{"formula": "Ti7VN8(100)", "sg": "Fm-3m, cubic", "xc": "PBEsol", "specific surface energy [J m⁻²]": 1.47}
{"formula": "Y2GaAs", "sg": "Cmcm", "case": "(101) surface", "xc": "RPBE", "remark": "on (101), C next to Ga, O to Y", "RPBE activation energy for CO2* dissociation [eV]": 0.63}